## RbScGeBr3Cl3 (P1)
HSE06 results
remark: doubtful: it includes the strain energy of another functional's geometry
ΔE_mix vs. P312 RbScGeCl6 and P312 RbScGeBr6: -0.774 meV per atom